Computed values

r2SCAN, initial state alone run on KZnP [P6_3/mmc], element: Zn finished: average Zn 2p3/2 binding energy in the initial-state approximation = 1021.04 eV, initial-state ΔEB of Zn 2p3/2 (max − min over sites) = 0.00 eV